Task: estimate the r2SCAN on r2SCAN+rVV10 geometries result for a free-standing (100) film of 6 cation layers cut from β (C2/m) Ga2O3 (indexed on a 12.2 × 3.0 × 5.8 Å cell, 2×1 cell, bare, doped with 2 N for O and 1 O vacancy per 35 Å² cell, dopants in the outermost cation layer) (remark: the same calculation in r2SCAN+rVV10 missed its lab check).
Answer: segregation energy relative to the middle of the film (negative if favorable) 0.028 eV per N

Q: What does PBE0-D3(BJ)/SMD//B3LYP-D4 give for the aqueous reaction H2O + Hf(OH)3(NHHf(OH)3) → Hf(OH)3(NH2) + Hf(OH)4 (undissociated molecules at 1 mol/L in pure water, no explicit solvent) (remark: checked against only a few measurements)?
A: The free energy of reaction ΔG_r (T = 25 °C) is -59.8 kJ/mol.

Task: estimate the r2SCAN ΔSCF on r2SCAN+rVV10 geometries result for a C atom (bonded to O and 2 C, and to Ge of the surface) of intact adsorbed hexafluoroacetylacetone (enol) on bare Ge(100) p(2×2) surface with tilted dimers (coverage 0.78 per nm²) (remark: not checked against measurements).
Answer: C 1s core-level shift (CLS) with respect to the C atom of the free Hhfac molecule that is bonded to O and 2 C and lies 1.31, 1.36 and 1.52 Å from its heavy neighbours -3.48 eV, initial-state part of the C 1s shift (relative to C bonded to O and 2 C in gaseous Hhfac, 1.31, 1.36 and 1.52 Å from its heavy neighbours) -1.19 eV and final-state (screening) part of the C 1s shift (relative to C bonded to O and 2 C in gaseous Hhfac, 1.31, 1.36 and 1.52 Å from its heavy neighbours) -2.29 eV

Task: estimate the HSE06 ΔSCF on r2SCAN+rVV10 geometries result for an O atom (in a molecule with no bond to the surface; bonded to C and Hf) of intact adsorbed Hf(MeCp)2Me(OMe) on a-SiO₂ (4.1 Si-CH₃/nm²) (coverage 0.69 per nm²) (remark: not checked against measurements; one small patch, and a learned potential made the glass).
Answer: core-level O 1s binding-energy shift (relative to O bonded to C and Hf in gaseous Hf(MeCp)2Me(OMe)) -0.94 eV

Q: What does harmonic transition-state theory on rev-vdW-DF2 give for CHC(C)O* → CCO* + CH* on Ir(100) (remark: this method missed its lab check on barriers)?
A: The log10 of the forward rate constant in s⁻¹ at 200 °C is 5.9, the log10 of the forward rate constant in s⁻¹ at 300 °C is 7.3, the log10 of the forward rate constant in s⁻¹ at 400 °C is 8.3 and the log10 of the reverse rate constant in s⁻¹ at 300 °C, per site at unit coverages is -3.2.

Q: What does DFT (PBEsol) give for Sc/P co-substituted Pca2₁ Hf₀.₅Zr₀.₅O₂ (Sc on 9.38% of cation sites, P on 9.38% of cation sites) (stress-free, one quasi-random Hf13Zr13Sc3P3O64 cell, lowest unconstrained path found for polarization reversal in 32 formula units) (remark: not checked against measurements; may be too low)?
A: The ferroelectric switching energy barrier is 67.5 meV per formula unit.

Task: estimate the r2SCAN meta-GGA result for O at an interstitial site in the Σ9(114)[11̄0] symmetric tilt grain boundary of bcc Mo (one O atom per 0.21 nm² of boundary, pulled along its normal at 0 K with the lateral lattice held, 36-site bicrystal 4.5 Å across at its narrowest with boundaries 14 Å apart, strain counted from the clean bicrystal's length) (remark: not fully relaxed).
Answer: largest void radius r_void to the nearest atomic center at ε = 18% 2.8 angstrom and largest in-plane relative displacement of adjacent atoms at 18% strain 2.2 angstrom

Task: estimate the HSE06 ΔSCF on r2SCAN+rVV10 geometries result for a C atom (in C3H8HfN; bonded to 2 H, N and C) of the adsorbed product of the step O-H* + (O)2Hf(NEtMe)2* → (O)3Hf(NEtMe)* + HNEtMe (earlier: Hf(NEtMe)4 binds at O-H and loses NEtMe as HNEtMe, then the grafted group loses NEtMe as HNEtMe to another O-H) on hydroxylated monoclinic HfO₂(001) surface (7.6 bridging OH/nm²) (coverage 0.95 per nm²) (remark: its lab check passed, but had no case like this; the product may have lower forms).
Answer: C 1s BE (vs. E_vac of the adsorbate-free surface, one-point calibration to experiment) 290.87 eV

Q: What does HSE06 hybrid DFT give for an yttrium–yttrium defect pair (Y_Zr–Y_Hf) in ordered Hf₀.₅Zr₀.₅O₂ [Pc] (polar orthorhombic phase, Hf and Zr in alternate (001) planes, charge -1, spin 1/2, about C1 symmetry, nucleus: O with 2 Hf at 2.12 to 2.16 Å, 1 O at 2.36 Å and 1 Y at 2.38 Å, with the most spin) (remark: this charge is never the stable one)?
A: The local p-channel spin population (PAW-sphere projection) is 0.553 electrons.

Q: What does r2SCAN meta-GGA give for the silver interstitial (Agᵢ) in corundum (aluminium oxide) (net spin 0 μB at charge +1 and 1 μB at charge 0) (remark: the same atoms are lower as another defect; one charge is never the lowest (negative U); from an extrapolated curve; such values missed their lab check)?
A: The relaxation energy in charge state 0, from the equilibrium geometry of charge state +1 is 1.68 eV and the Huang–Rhys factor S for relaxation in charge state 0 from the geometry of charge state +1 is 44.

Q: What does PBEsol on HSE06 geometries give for a scandium–lithium defect pair (Sc_Al–Li_Al) in w-aluminium nitride (charge -1, spin 1/2, about Cs symmetry, nucleus: N with 4 Al at 1.89 to 1.91 Å, 2.89 Å from the atom with the most spin, mean of 2 alike)?
A: The a_iso(¹⁴N) is 2.46 MHz, the dipolar hyperfine coupling T of ¹⁴N (A∥ = A_iso + 2T) is 2.35 MHz, the C_Q(¹⁴N) is -0.13 MHz and the atomic spin population (Voronoi partitioning) is 0.044 electrons.

Q: What does r2SCAN-D4/SMD//B3LYP-D4 give for the aqueous cleavage of the Si-O bond of SiF-O at a corner of the cube Si8O12, whose other corners bear H (a cluster model of SiO2) by OH⁻ (3 further explicit waters, etchant at 1 mol/L, associative path) (remark: this method missed its lab check)?
A: The ΔG‡ at 25 °C (maximum rise in G from the reactants or any prior minimum) is 49.4 kJ/mol and the log10 k (Eyring, per bond, k in s⁻¹, 25 °C, 1 M etchant) is 4.1.

Q: What does r2SCAN meta-GGA give for Cl migration by the interstitial mechanism in Ti2N [P42/mnm] (at rest Cl takes a site of N and pushes that atom out) (remark: not checked against measurements; the lowest interstitial has a host atom off its site, which may take a high barrier to reach; in the undisturbed crystal it would dissolve less, bind to vacancies more strongly and perhaps move faster; reaching this path from the most stable site may cost more)?
A: The activation barrier for 3D migration neglecting zero-point vibrational energy is 2.74 eV and the zero-point-corrected energy barrier to three-dimensional migration is 2.74 eV.

Task: estimate the RPBE + harmonic transition-state theory on rescaled rev-vdW-DF2 geometries and vibrations result for inward diffusion of Cl at the Ti(0001) surface (1.9 Cl atoms/nm², from its most stable site on the surface to that up to 2.15 Å deep) (remark: not checked against measurements; magnetic, but relaxed without spin).
Answer: log₁₀ rate constant (s⁻¹) at 200 °C -25.4, log₁₀ rate constant (s⁻¹) at 300 °C -18.9 and log₁₀ rate constant (s⁻¹) at 400 °C -14.3

Task: estimate the rev-vdW-DF2 result for a 6-atom Co cluster on bare rutile TiO2(110) (lowest form found, unreacted with the surface) (remark: the same calculation in r2SCAN+rVV10 missed its lab check; includes a change of depth between the clusters; another search's cluster is lower in this method; depends on the slab's thickness).
Answer: ΔE of fission into supported clusters of size 4 and 2 1.51 eV and ΔE of fission into supported clusters of size 3 and 3 2.47 eV

Task: estimate the harmonic transition-state theory on r2SCAN+rVV10//rev-vdW-DF2 result for H₂O(ads) → OH(ads) + H(ads) on Si-terminated PtSi(011), axes b < a < c, at an Si precoverage of 15.8 nm⁻² (1.58 nm² cell) (remark: the same calculation in rev-vdW-DF2 missed its lab check on clean surfaces' barriers; the surface itself rearranges; the search may have missed a lower arrangement of the layer).
Answer: log10 of the forward rate constant in s⁻¹ at 200 °C 13.0, log10 of the forward rate constant in s⁻¹ at 300 °C 13.1, log10 of the forward rate constant in s⁻¹ at 400 °C 13.0 and log10 of the reaction probability per gas-surface collision at 300 °C -0.6

Q: What does r2SCAN meta-GGA give for solute Cr atoms in molybdenum hemicarbide [Pbcn] (rich limits set by the pure elements or spontaneous vacancies, ignoring other compounds) (remark: not checked against measurements)?
A: The equilibrium interstitial diffusion activation energy Q in the Mo-rich limit, measured from its lowest-energy site is 4.95 eV and the equilibrium interstitial diffusion activation energy Q in the C-rich limit, measured from its lowest-energy site is 5.20 eV.

Task: estimate the RPBE//rev-vdW-DF2 result for H adatom on Al/Ni-terminated NiAl(110) with 3.2 CH₂CHCH₂ per nm² preadsorbed (0.94 nm² cell) (remark: the same calculation in rev-vdW-DF2 missed its lab check on clean surfaces; the layer rearranges into a lower form than its reference).
Answer: formation energy referenced to gas-phase H₂ -0.24 eV and ΔΔE_ads vs. clean surface (positive = weaker binding) -0.06 eV

Q: What does DD-RSH-CAM give for a Na-for-Sc substitution in cubic scandium sesquioxide (Wyckoff 8a site, 6-fold coordinated by O, mean neighbour distance 2.12 Å) (remark: the carriers may be the host's own; a charge may not be stable; the host's gap may be too wide)?
A: The (2+/0) CTL above the VBM is 1.63 eV and the (2+/0) CTL below the CBM is 5.65 eV.

Task: estimate the HISS result for substitutional tin (Sn_Ga) with additional hydrogen near the a-Al₂O₃/a-InGaZnO₄ heterointerface (2.5 Å into the amorphous InGaZnO4 from interface 2) (remark: one site in one model; one charge is only metastable; includes a wider rearrangement of the stack; the same calculation in HSE06 missed its lab check).
Answer: defect level (+2/+1) above E_V of a-InGaZnO₄ 4.57 eV

Task: estimate the result of a mean-field microkinetic model on r2SCAN+rVV10//rev-vdW-DF2 (worse than guessing on published processes) for thermal atomic layer deposition of rhodium on Rh(211) from alternating pulses of Rh(hfac)(CO)₂ and NH₃ (doses: 10 Pa for 2 s then 100 Pa for 10 s, with 5 s purges, hfac: hexafluoroacetylacetonate) (remark: this model missed its lab check; every site acts as a step edge in the model; the precursor already loosens a ligand as it lands; the model has no sink for the precursor's carbon, so any that stays limits growth; the slab's lower magnetic state isn't used; self-limited growth, with solid C favoured).
Answer: net Rh growth per cycle at 300 °C 0.20 atoms/nm²

Q: What does DD-PBE0 on HSE06 geometries give for a nitrogen–phosphorus defect pair (Nᵢ–P_N) in wurtzite gallium mononitride (charge 0, spin 1/2, about Cs symmetry, nucleus: Ga with 4 N at 1.91 to 1.96 Å, 4.7 Å from the atom with the most spin, mean of 2 alike)?
A: The ⁶⁹Ga nuclear quadrupole coupling eQV_zz/h is 8.02 MHz and the atomic spin population (Voronoi partitioning) is 0.004 electrons.

Q: What does r2SCAN+rVV10 on rev-vdW-DF2 geometries give for an ordered monolayer of the carboxylic acid C12H24O2 (R-COOH → RCOO* + ½ H2, R = undecyl) on bare Al(111) surface (4.84 molecules per nm², 1 per cell) (remark: not checked against measurements)?
A: The work function of the unfunctionalized surface is 4.21 eV.

Task: estimate the HSE06 hybrid DFT result for near-interfacial C_i defect in an a-HfO₂/a-InGaZn₄O₇ stack (4.3 Å into the amorphous HfO2 from interface 1, bonded to 3 O at charge +4, bonded to 1 Hf + 2 O at charge +2) (remark: one site in one model; a metastable level; includes a wider rearrangement of the stack; not converged with the cell's size; this method missed its lab check).
Answer: defect level (+3/+2) above E_V of a-InGaZn₄O₇ 2.39 eV, trap depth below the conduction band of amorphous InGaZn₄O₇, +3/+2 transition 0.08 eV, defect level (+3/+2) above E_V of a-HfO₂ 2.22 eV and trap depth below the conduction band of amorphous HfO₂, +3/+2 transition 3.33 eV

Task: estimate the transition-state theory with Eckart tunneling on PBE0-D3(BJ)//ωB97X-D3(BJ) result for the gas-phase reaction MoO₂I₂ + (CH₃)₃CNH₂ → MoO₂((CH₃)₃CNH)I + HI (remark: the same calculation in ωB97M-V missed its lab check on rates).
Answer: log10 of the high-pressure-limit rate constant (cm³ molecule⁻¹ s⁻¹) at 100 °C -18.9, log10 of the high-pressure-limit rate constant (cm³ molecule⁻¹ s⁻¹) at 200 °C -18.2, log10 of the high-pressure-limit rate constant (cm³ molecule⁻¹ s⁻¹) at 300 °C -17.7 and log10 of the high-pressure-limit rate constant (cm³ molecule⁻¹ s⁻¹) at 400 °C -17.4

Q: What does a mean-field microkinetic model on RPBE//rev-vdW-DF2 (worse than guessing on published processes) give for thermal ALD of Ti5Si3 on Si/Ti-terminated Ti5Si3(0001) from TiF4, then SiH2I2 (doses: 10 Pa for 2 s then 100 Pa for 10 s, with 5 s purges) (remark: this model missed its lab check; some by-products' volatility is assumed; etching; that may be false, as this functional puts deposition too far uphill; etching may be this functional's error)?
A: The net Si growth per cycle at 200 °C is -0.11 atoms/nm² and the net Ti growth per cycle at 200 °C is -0.18 atoms/nm².

Q: What does PW6B95-D3(BJ)//ωB97X-D3(BJ) give for the bimolecular gas-phase insertion step SiF₂ + SnCl₂ → Sn(SiClF₂)Cl?
A: The enthalpy of reaction at 298 K is -92.0 kJ/mol.

Task: estimate the PBE0-D3(BJ)/SMD//B3LYP-D4 result for the aqueous cleavage of the Y-O bond of Y(OH)F(H2O)-OY(OH)2(H2O) (a cluster model of Y2O3) by HCl (3 further explicit waters, etchant at 1 mol/L, its parts already together, a path on which the metal first binds the new group) (remark: this method missed its lab check; the change with temperature is unreliable; the metal has fewer neighbors than in many solids, so may react far more easily than its film; the metal may hold too few waters; ωB97M-V's barriers on metals are below measured ones; forms with a further bridge, which can be much lower, were left out).
Answer: log10 of the reaction rate per bond in 1/s from the Eyring equation at 80 °C with the preassociated etchant complex at 1 M 5.8

Task: estimate the r2SCAN ΔSCF on HSE06 geometries result for a Ga atom (bonded to 3 N at 1.97 to 2.07 Å and 1 Ga at 2.65 Å; 1.9 Å from the defect's centre; 4.5 Å into the GaN from the interface) (the lower in binding energy of 2 such) at an N vacancy (charge -1; 3.4 Å into the GaN from the interface) in a stack of SiO₂/GaN(11̄00) (remark: atoms' shifts narrowly missed their lab check; one small model of the interface).
Answer: Ga 2p XPS peak shift towards higher binding energy from the mean peak position inside defect-free GaN -0.90 eV

Q: What does HSEsol give for Al on Si's site next to Mg on Si's site in β-Si3N4 [P63/m] (in its lowest form at each charge) (remark: the pair may not be bound; not checked against measurements)?
A: The relaxation volume ΔV_rel of the -2 charge state, Fermi energy at the valence band edge is 14.3 Å3 and the Ω_rel for q = -2 with E_F at the conduction-band minimum is 10.1 Å3.

Q: What does DD-PBE0 on HSE06 geometries give for Y on Ge's site next to interstitial H in α-quartz GeO2 [P3121] (charge +1, spin 1/2, about C1 symmetry) (remark: a lower, rearranged state exists)?
A: The sum of Ge atomic spin populations is -0.01 electrons, the sum of H atomic spin populations is 0.00 electrons, the sum of O atomic spin populations is 1.01 electrons and the sum of Y atomic spin populations is 0.00 electrons.

Task: estimate the r2SCAN on r2SCAN+rVV10 geometries result for a surface Si atom (bonded to 3 Si, and to I of the adsorbate; 1.5 Å below the adsorbate-free surface's top heavy atom) beside reacted SiH2I2 (split into FH2ISi (with F from the slab, with no bond to the surface) and I (on Si)) on F/Si(100)-(2×1) (1 ML, one F per dimer atom) (coverage 0.85 per nm²) (remark: other products may be lower).
Answer: Q_Bader of Si (ground state) 0.47 e and Bader atomic charge q(Si) in the core-hole final state, hole charge counted -0.95 e